According to PBE, wurtzite ZnS (initialized in the wurtzite phase) has a computed smallest direct gap of 2.276 eV. Experiment gives it a band gap of 3.91 eV (2H, 2 K, gap at Gamma).
At the r2SCAN+rVV10 level, GaLu2Mg (Fm-3m) shows a density of states within about 0.2 eV of the Fermi level of 0.541 states/eV per atom, a mean Fermi velocity of 4.479 10⁵ m/s, a shear modulus (Hill average) of 35.31 GPa, a Young's modulus (Hill average) of 88.27 GPa, an elastic constant C11 of 77.75 GPa and an elastic constant C12 of 49.41 GPa.
At the GFN1-xTB (tight binding) level, a sheet of Zr2Se3S (+3% biaxial strain in its plane) shows an energy relative to the unstrained cell of 14.51 meV/atom and a mean in-plane stress, positive in tension of 1.711 N/m.
At the LDA (VWN) level, YLaP2 (P4/mmm) shows a density of states within about 0.2 eV of the Fermi level of 0.099 states/eV per atom.
At the PBEsol level, GeSi3O8 (Cmmm) ((001) plane strained biaxially by +3%) shows a lattice constant a of 6.163 Å, a lattice constant b of 6.215 Å, a lattice constant c of 5.395 Å, a density of 4.579 g/cm³, a mean distance to the nearest neighbour of 1.777 Å and a shortest distance from Si to its first shell of neighbours of 1.761 Å.
According to PBE, AlScLu2O6 (P-6m2) has a volume of 12.5 Å³/atom.
At the PBE+D3(BJ) level, InSbSe2Te (R3m) shows a lowest optical phonon at the zone centre (negative if imaginary) of 44.66 cm⁻¹.
According to GFN1-xTB (tight binding), kochkarite (Bi4PbTe7) has a volume of 30.3 Å³/atom.